Calculated properties

crystal, space group, system, functional, result
SnNiSe4, #74, -, r²SCAN, reflectivity (450 nm) 32 %; reflectivity (550 nm) 31 %; reflectivity (633 nm) 38 %; reflectivity (650 nm) 39 %
Pt3Si2, #63, -, r²SCAN, calculated band gap including spin-orbit coupling 0.00 eV
Ir2Y3Ge4, #12, -, r²SCAN, N(E_F) with SOC 0.26 per eV per atom
CeSnCl6, P-31c, -, r²SCAN+rVV10, energy above hull (E_hull) 115 meV/atom; E_coh per atom 3.82 eV/atom; crystallographic density D_x 3.38 g/cm3; ΔH_f (incl. SOC) -1.860 eV/atom
NaMgMnBr5, C2/c, -, r²SCAN+U+rVV10, energy above hull (E_hull) 86 meV/atom; crystallographic density D_x 3.60 g/cm3
ZnPdSrBa, #160, -, r²SCAN+rVV10, cell volume per atom 35 Å³ per atom
ZrRuIn5, P4/mmm, -, r²SCAN, mean imaginary dielectric constant ε₂ due to interband transitions at wavelengths of 800 to 2500 nm 22
Al3NiSc, #11, -, r²SCAN, hyperbolic bandwidth 0.00 eV; mean imaginary dielectric constant ε₂ due to interband transitions at wavelengths of 800 to 2500 nm 29
Ba3H5Cl, Cmcm, -, r²SCAN, V_zz(Cl) -0.37 ×10²¹ V/m²; (V_xx − V_yy)/V_zz at the Cl site 0.96; Cl quadrupolar coupling constant C_Q (absolute value) 0.732 MHz; Cl NQR frequency ν_NQR (highest line) 0.419 MHz
ZnBaOTe, #186, -, r²SCAN+rVV10, valence-band separation E_v1 − E_v2 0.00 eV
Au2Cu4Pt, #139, -, r²SCAN, interband ε_2 at 3 eV 8.0; interband ε_2 at 5 eV 5.5
Ag4La3Si4, #71, -, r²SCAN, average Bader volume of La 22.7 Å³; average Bader volume of Ag 21.8 Å³; average Bader volume of Si 21.6 Å³
Rb2U2HfSe6, C2/m, -, r²SCAN+rVV10 shifted to the HSE06 gap, static refractive index n(0) 2.91; clamped-ion dielectric permittivity ε(∞) 8.45; refractive index at a wavelength of 589 nm 1.75; optical birefringence (λ → ∞) 1.079; refractive-index anisotropy at 589 nm 1.018; direct-transition absorption onset at α = 1 × 10⁴ cm⁻¹ 0.99 eV
NpRbCs2F8, #119, -, r²SCAN+U, Bader partial charge averaged over Cs sites 0.94 e; Bader partial charge averaged over Rb sites 0.92 e; Bader partial charge averaged over Np sites 3.08 e; Bader partial charge averaged over F sites -0.73 e
Pt2IrLa8C, #10, 193Ir Mössbauer effect, r²SCAN, isomeric shift of iridium referred to Ir metal 3.66 mm/s
NiEuGe3, #107, -, r²SCAN, number of electrons in occupied 5d states per Eu atom 1.9; mean energy of the filled europium 5d states measured from the Fermi level -4.03 eV; number of electrons in occupied 4f states per Eu atom 6.8; mean energy of the filled europium 4f states measured from the Fermi level -0.45 eV; number of electrons in occupied 3d states per Ni atom 8.9; mean energy of the filled nickel 3d states measured from the Fermi level -2.44 eV